Simulation summary

In$_{3}$SeF$_{7}$ [P3m1, No. 156], 2D slab, 1L by HSE06+D3 (remark: doubtful) => ionisation energy 8.36 eV
In$_{5}$N$_{2}$P$_{3}$ (010) surface [Cm, No. 8], slab thickness = 5.8 Å by DFT (r2SCAN) => ⟨d$_{NN}$⟩ 2.242 Å, slab thickness between the outermost nuclei 4.641 Å, minimum interatomic distance 2.071 Å
YAlSi [I41md] by SOGGA => DOS within ~0.2 eV of E$_{F}$ 0.129 states/eV per atom
strontium chromium oxide (Sr$_{3}$Cr$_{2}$O$_{8}$) [R$\bar{3}$m, No. 166] by DFT (r2SCAN) => DOS within ~0.4 eV of E$_{F}$ 0.380 states/eV per atom, spin polarization ratio near the Fermi energy 100 %, largest local spin magnetic moment μ$_{spin}$ 0.857 Bohr magnetons
titanium chromium germanide (Ti$_{4}$CrGe$_{3}$) [I4/mcm, No. 140], (101) face, slab thickness = 11.0 Å by DFT (PBEsol) (remark: doubtful) => ⟨d$_{NN}$⟩ 2.519 Å, slab thickness between the outermost nuclei 9.796 Å, minimum interatomic distance 2.260 Å
ordered Cs$_{0.25}$Rb$_{0.75}$SrSb [I4mm, No. 107] by DFT (PBEsol) => bulk modulus B$_{0}$ 16 GPa
Zn$_{3}$Al$_{3}$Ga$_{2}$ intermetallic [R$\bar{3}$m, No. 166] by hybrid DFT (HSE06) (remark: doubtful: it relaxed to a cell whose proportions differ from the given one's by over 8%) => DOS within ~0.4 eV of E$_{F}$ 0.286 states/eV per atom, highest Gamma-point phonon wavenumber of the calculated cell 302.4 1/cm, ΔE$_{mix}$ vs. R$\bar{3}$m Zn$_{3}$Ga$_{5}$ and R$\bar{3}$m Zn$_{3}$Al$_{5}$ 4.313 meV/atom
TiPd$_{3}$ intermetallic [I4/mmm, No. 139], (100) face, slab thickness = 7.7 Å by r²SCAN+rVV10 => surface energy σ 2.32 J/m2
silver bismuth telluride (Ag$_{5}$BiTe$_{6}$) [C2/m, No. 12], (010) face, slab thickness = 12.4 Å by DFT (r2SCAN) => work function Φ 4.88 eV
Ag7Cu2 [P-1] by r²SCAN+SOC (remark: doubtful: it includes the strain energy of another functional's geometry) => ΔE$_{f}$ 0.07 eV atom⁻¹
Fe$_{2}$Pd$_{6}$Ag intermetallic, film, in (001) orientation,, thickness ≈ 8 Å, indices referred to the ordered cell by PBEsol+DMFT => calculated E$_{gap}$ 0.00 eV
sodium zinc tin sulfide (Na$_{2}$ZnSnS$_{4}$) [I$\bar{4}$2m, No. 121] by DFT (r2SCAN) => c$_{44}$ 3.66 GPa, highest Gamma-point phonon wavenumber of the calculated cell 343.1 1/cm, Poisson's ratio (Hill) 0.401